Os2CoB2 (P4/mbm, No. 127), (111) surface
functional: r²SCAN
work function: 5.20 eV

As2Te2Se (R-3m, No. 166), substitutional Fe on the As site (Fe_As)
functional: the study of a defect (r2SCAN+rVV10, against HSE06's band edges)
mid-gap defect formation energy in the most favourable chemical-potential limit: 0.47 eV